Computed values

DFT-r2SCAN run on cassiterite (SnO₂), Fe interstitial (Feᵢ), most stable configuration on the diffusion path (remark: the supercell may bias an open shell's anisotropy; not checked against measurements) finished: lowest diagonal component of the elastic dipole tensor in its principal axes, for charge state +3 and a Fermi level at the valence band edge (positive if it swells the crystal) = 8.2 eV, intermediate principal value of the elastic dipole tensor (positive = expansive) for charge state +3, Fermi level at the VBM = 10.3 eV, largest eigenvalue of the defect force-dipole tensor at charge +3, with the Fermi level at the valence band edge (positive when the defect expands the lattice) = 18.7 eV